DFT results

Calculations on Pd$_{8}$Al in I4/mmm with PET-OMat-S (machine-learned potential) yield a wavenumber of the lowest-lying optical phonon at the Brillouin zone centre (negative if imaginary) of 98.32 cm⁻¹.